Computed values

At the DFT (r2SCAN) level, Ru2TaNbC3 [P-1] shows a ρ of 10.25 g cm⁻³, a mean nearest-neighbor separation of 2.089 Å, an a of 5.387 Å, a unit-cell edge length b of 6.123 Å, a unit cell dimension c of 6.126 Å and an avg. distance from Ta to its 5 NNs of 2.223 Å.
At the DFT (r2SCAN) level, Ir12Sn3Ge [P-42m] shows a ρ of 18.45 g cm⁻³, a mean nearest-neighbor separation of 2.598 Å, an a of 5.390 Å, a unit cell dimension c of 8.477 Å, an avg. distance from Ge to its 8 NNs of 2.598 Å and an avg. distance from Sn to its 8 NNs of 2.660 Å.
At the DFT (r2SCAN) level, Sc2CoRuC4 [P-4m2] shows a ρ of 5.712 g cm⁻³, a mean nearest-neighbor separation of 1.767 Å, an avg. distance from Ru to its 4 NNs of 2.071 Å and an avg. distance from Co to its 4 NNs of 2.071 Å.
According to DFT (PBEsol), K2NaAu3C6 [C2/m] has a ρ of 4.916 g cm⁻³, a mean nearest-neighbor separation of 1.832 Å, an a of 11.74 Å, a unit-cell edge length b of 5.819 Å, a unit cell dimension c of 7.771 Å and a cell angle beta (conventional cell) of 103.5 deg.